DFT results

Ni2VSb in Fm-3m, on the lattice of Ni2MnSb
functional: PBE
magnetic moment: 0.4 μB/atom

N8 Si3 Zr3 in No. 159
functional: PBEsol
hole mass (harmonic mean over directions): 1.149 m_e

ordered Hf₀.₂₅Zr₀.₅Ti₀.₂₅O₂ in No. 25, under 12 GPa
functional: PBEsol
volume: 10 Å³/atom

Ir2 O5 Sr2 in No. 123
functional: LAK
density of states within about 0.2 eV of the Fermi level: 0.294 states/eV per atom
spin polarisation near the Fermi level: -77.53 %
largest spin moment on one atom: 0.959 μB

ordered Hf₀.₅Ti₀.₅N in No. 187
functional: LDA (VWN)
density of states within about 0.2 eV of the Fermi level: 0.269 states/eV per atom
mean Fermi velocity: 4.197 10⁵ m/s

Al11 Ta2 Ti3 in No. 99, under uniaxial strain of +3.6% in the [100] direction
functional: PBEsol
density of states within about 0.4 eV of the Fermi level: 0.431 states/eV per atom
energy relative to the unstrained cell: 9.964 meV/atom
uniaxial stress, positive in tension: 5.665 GPa

ordered Sc₀.₄In₀.₄Al₀.₂N in No. 160
functional: PBEsol
electron effective mass: 0.40 m_e

Sb2 Se2 Te1 in No. 166, (0001) plane strained biaxially by -2%
functional: PBE+D3(BJ)
remark: without LO-TO splitting
highest zone-center phonon: 202 cm-1

CrZn3As2Cl2 in Cmm2
functional: HSEsol
magnetic moment: 0.5 μB/atom

ordered W₀.₅Mo₀.₅O₃ in No. 103, (001) plane strained biaxially by -1.6%
functional: MACE-MPA-0 (machine-learned potential)
lowest optical phonon at the zone centre (negative if imaginary): -40.59 cm⁻¹

Ca1 Cd1 O3 Zn1 in No. 156, (0001) biaxial strain, ε_∥ = -4.5%, ε_⊥ = 0
functional: PBEsol
computed smallest direct gap: 0.556 eV

ordered NbS₀.₅Se₀.₅Te in No. 156, at the lattice parameters of Re₂SSeTe₂
functional: LDA
density of states within about 0.2 eV of the Fermi level: 1.167 states/eV per atom

Mg1 Pb4 S1 Se4 in No. 107, (110) plane strained biaxially by +1.6%
functional: PBE
electron effective mass: 0.29 m_e

Ge2Si in C2/m
functional: AM05
lowest optical phonon at the zone centre (negative if imaginary): 84.07 cm⁻¹

Ru1 Si2 in No. 225, at the lattice parameters of CoSi₂
functional: LDA
density of states at the Fermi level: 0.659 states/eV per atom
elastic constant C11: 358.5 GPa
elastic constant C12: 399.0 GPa
elastic constant C44: -41.60 GPa

TaMo in Pm-3m
functional: EAM (force field)
shear modulus (Hill average): 86.68 GPa
Young's modulus (Hill average): 229.6 GPa
elastic constant C11: 312.4 GPa
elastic constant C12: 170.2 GPa
elastic constant C44: 98.97 GPa
Poisson's ratio (Hill average): 0.324